Computed values

## CsMg4P3 in P4/mmm
vdW-DF3-opt1 results
E_form: -0.72 eV atom⁻¹

## AlInO₃ in R3m, -1.2% isotropic strain within the (112̄0) plane
r2SCAN results
calculated minimum vertical band gap: 3.212 eV

## GaIn₅ in C2/m
SevenNet-l3i5 (machine-learned potential) results
lowest Γ-point phonon frequency excluding acoustic modes (imaginary reported as negative): -35.48 cm-1

## Ag₂BeS₄Si in I4̄2m
PBEsol results
single-crystal elastic constant C44: 34.38 GPa
maximum zone-centre vibrational frequency of the computational cell: 582.8 cm-1
νH: 0.340
longitudinal wave speed cL in a polycrystal: 5.204 km/s
S-wave velocity of the polycrystalline material: 2.564 km/s
Debye temperature from elastic wave velocities: 323.6 K